Simulation summary

gas-phase reaction Ge(OiPr)4 → Ge(OH)(OiPr)3 + propene; ωB97M-V//PBE0-D3(BJ) (remark: not checked against measurements); ΔH^‡(298 K), single step 244.3 kJ mol⁻¹; ΔG^‡ for one step at 298 K, 1 bar 239 kJ mol⁻¹; ΔG^‡ for one step at 500 K, 1 bar 236 kJ mol⁻¹; ΔG^‡ for one step at 700 K, 1 bar 232 kJ mol⁻¹
gas-phase ligand exchange between Ni(CH₂CHCH₂)₂ and SiH₂Cl₂ to form Ni(CH₂CHCH₂)Cl and SiH₂ClCH₂CHCH₂; PW6B95-D3(BJ)//ωB97X-D3(BJ) (remark: not checked against measurements); ΔH‡ (298 K, singlet path, vs. separated reactants) 69.9 kJ mol⁻¹